Simulation summary

When a (100) slab of rock-salt VC (Fm3̄m, cubic) (slab: large) is calculated with the study of adsorption in HSE06+D4 (starting from r2SCAN's structures), the adsorption energy ΔE_O calculated with HSE06+D4 is 0.655 eV. When a (110) slab of A15 Nb₃Te is calculated with the study of adsorption in HSE06+D4 (starting from r2SCAN's structures), the adsorption energy ΔE_O calculated with HSE06+D4 is -2.30 eV. We ran the study of adsorption in HSE06+D4 (starting from r2SCAN's structures) on the (131) surface of ScZr5N6 (C2/m) and found that its adsorption energy ΔE_O calculated with HSE06+D4 is -0.95 eV. When a (0001) slab of InSb₂Se₃ (P3̄m1, trigonal) is calculated with the study of adsorption in HSE06+D4 (starting from r2SCAN+rVV10's structures), the adsorption energy ΔE_O calculated with HSE06+D4 is 2.54 eV, the adsorption energy ΔE_S calculated with HSE06+D4 is 1.54 eV and the E_ads(O) − E_ads(S) (HSE06+D4) is 0.997 eV.